Calculated properties

Within r2SCAN+rVV10, ReO2F3 in P21/c is found to have an average second-order on-site IFC of Re atoms of 1162 N/m, an average second-order on-site IFC of O atoms of 377 N/m and an average second-order on-site IFC of F atoms of 183 N/m.
vanadium dioxide in C2/m, #12 was studied in r2SCAN+U, where its average second-order on-site IFC of V atoms equals 399 N/m and its average second-order on-site IFC of O atoms equals 231 N/m.